First-principles data

1. monoclinic ZrO$_{2}$, space group P21/c, with Sr on 6.25% and Ta on 12.5% of cation sites, stress-free, one quasi-random Zr26Ta4Sr2O64 cell: r²SCAN+rVV10 monoclinic angle 98.9 degrees, volume per cation site 35.17 Å³
2. monoclinic Hf$_{0.5}$Zr$_{0.5}$O$_{2}$, space group P21/c, with Al on 6.25% and P on 6.25% of cation sites, stress-free, one quasi-random Hf14Zr14Al2P2O64 cell: r²SCAN+rVV10 (remark: a more distorted form of the stress-free monoclinic phase is lower) monoclinic angle 100.5 degrees, volume per cation site 34.55 Å³